DFT results

Task: estimate the LDA on PBEsol geometries result for randomly placed Ta vacancies in Ta2Si (I4/mcm) (6.2 per 100 lattice sites, or 9% of the Ta sites).
Answer: density of states at the Fermi level 0.59 states/(eV atom)

Task: estimate the DFT (r2SCAN) result for an O vacancy holding one H (charge 0; as H on metal; the missing O was bonded to 2 Ga and 1 Zn; nearest metals Ga at 1.8 Å, Ga at 2.0 Å, Zn at 2.4 Å, Ga at 3.6 Å and Ga at 3.7 Å) in amorphous ternary oxide containing gallium and zinc in a mole ratio of 1 to 1 (remark: not checked against measurements; a learned potential made the glass; this form is never the stable one in HSE06).
Answer: standard deviation of the whole ESR pattern from In, Ga and H hyperfine splittings 16.0 mT, standard deviation of the whole ESR pattern from In, Ga and H hyperfine splittings (without the nucleus that adds most) 5.4 mT and participation ratio of the spin (as a share of a cell of about 160 atoms) 0.038